Simulation summary

Task: estimate the ωB97M-V//ωB97X-D3(BJ) result for loss of O⁺ from gas-phase MoO2ClI⁺ leaving neutral MoOClI (remark: not checked against measurements; includes a large, rough spin-orbit shift).
Answer: reaction energy for dissociation at 0 K 9.47 eV

Task: estimate the ωB97M-V//ωB97X-D3(BJ) result for the gas-phase dissociation BMe2(PH3)⁺ → BMe2⁺ + PH3 (remark: not checked against measurements).
Answer: reaction energy for dissociation at 0 K 1.27 eV

Q: What does ωB97M-V//ωB97X-D3(BJ) give for the gas-phase dissociation C4F10⁺ → n-C4F9⁺ + F (parent molecule: decafluorobutane) (remark: not checked against measurements)?
A: The reaction energy for dissociation at 0 K is 2.14 eV.

Task: estimate the ωB97M-V//ωB97X-D3(BJ) result for the splitting of gaseous ReS⁻ into a neutral rhenium atom and a singly charged sulfur anion (remark: not checked against measurements; includes a large, rough spin-orbit shift).
Answer: reaction energy for dissociation at 0 K 3.63 eV

Task: estimate the ωB97M-V//ωB97X-D3(BJ) result for the gas-phase dissociation MoO(OEt)⁺ → Mo(OEt)⁺ + O (remark: not checked against measurements).
Answer: reaction energy for dissociation at 0 K 6.12 eV

Task: estimate the ωB97M-V//ωB97X-D3(BJ) result for the gas-phase dissociation CF3CF=CH2⁻ → CF3CFCH + H⁻ (parent molecule: 2,3,3,3-tetrafluoropropene) (remark: not checked against measurements; the ion is at best metastable).
Answer: reaction energy for dissociation at 0 K 3.78 eV

Q: What does ωB97M-V//ωB97X-D3(BJ) give for the gas-phase dissociation FeCpCl(CO)2⁺ → FeCl(CO)2⁺ + Cp (remark: not checked against measurements)?
A: The reaction energy for dissociation at 0 K is 2.72 eV.

Task: estimate the ωB97M-V//ωB97X-D3(BJ) result for the gas-phase dissociation MoCp(CO)2(NO)⁺ → Mo(CO)2(NO) + Cp⁺ (remark: not checked against measurements; the double hybrid and the other functionals disagree).
Answer: reaction energy for dissociation at 0 K 6.05 eV